Computed values

SrCaLi2HfSe5 (Cm) by MACE-MPA-0+D3(BJ) (machine-learned potential) => shear modulus (Hill average) 28.00 GPa, Young's modulus (Hill average) 70.92 GPa, highest zone-centre vibration of the computed cell 445.0 cm⁻¹, energy of mixing from Sr2Li2HfSe5 and Ca2Li2HfSe5 in the C2/m structure 2.736 meV/atom, Poisson's ratio (Hill average) 0.266, longitudinal speed of sound in a polycrystal 4.093 km/s
orthorhombic PbPtSe (#29) by PET-MAD-S 1.6 (machine-learned potential) => shear modulus (Hill average) 44.72 GPa, Young's modulus (Hill average) 116.2 GPa, Poisson's ratio (Hill average) 0.299, longitudinal speed of sound in a polycrystal 3.612 km/s, transverse speed of sound in a polycrystal 1.934 km/s, elastic Debye temperature 228.5 K
rhombohedral ordered SnGe$_{1.5}$Si$_{0.5}$N$_4$ (#160) by PET-OMat-S (machine-learned potential) => shear modulus (Hill average) 125.0 GPa, Young's modulus (Hill average) 307.9 GPa, elastic constant C11 387.3 GPa, elastic constant C12 111.4 GPa, elastic constant C13 79.13 GPa, elastic constant C33 403.3 GPa
rhombohedral Ga$_2$NiY (#166) by PET-OMat-S (machine-learned potential) => shear modulus (Hill average) 44.04 GPa, Young's modulus (Hill average) 113.3 GPa, elastic constant C11 179.7 GPa, elastic constant C12 74.27 GPa, elastic constant C13 44.54 GPa, elastic constant C33 130.2 GPa